First-principles data

Within GGA-PBEsol, the band of the Si-N stretch of NH2 bonded to Si (one mode per cell) at the reacting site before the step N-H* + SiMe3(NMe2) → N-SiMe3* + HNMe2 on α-cristobalite SiO2(101) with 4.9 NH2 per nm² (1.6 nm² cell) (remark: not checked against measurements; one of several forms of this termination) is found to have a per-cell infrared absorption intensity for light polarized normal to the surface of 44 km/mol.
An O atom (bonded to 2 In and 1 Zn; 2.99 Å from the defect) at an O vacancy with one H 2.7 Å away (charge -1; as H on metal; the missing O was bonded to 2 In and 2 Zn; the metals nearest to the vacant site are In at 1.7 Å, Zn at 1.9 Å, In at 2.0 Å, Zn at 2.7 Å and Ga at 3.6 Å) in a-InGaZnO (In:Ga:Zn = 5:1:6) was studied in HSE06 on r2SCAN geometries (remark: such values missed their lab check; a learned potential made the glass; it may ionize in a larger cell; metals trap two of the electrons, and in HSE06 such forms are almost never as stable as charge +1), where its ¹⁷O quadrupolar coupling constant C_Q equals 4.44 MHz.
Within DD-PBE0, substitutional Zr replacing Hf at the monoclinic HfO2 (-111) twin boundary (q = 0, boundary area per solute 1.32 nm²) (remark: not checked against measurements) is found to have a segregation energy at the most stable site, relative to a substitutional site in bulk HfO2 (negative = favorable segregation) of -0.10 eV.
A Hf atom (bonded to 6 O at 2.02 to 2.47 Å and 1 H at 2.33 Å; bonded to the added H; 4.5 Å into the amorphous HfO2 from the interface) at interstitial H (charge +1; 5.6 Å into the amorphous HfO2 from the interface) in a stack of amorphous HfO2 on amorphous In3GaZn2O8 was studied in HSE (remark: one small model of the interface), where its IAO-derived net atomic charge q(Hf) in the ground state equals 1.60 e.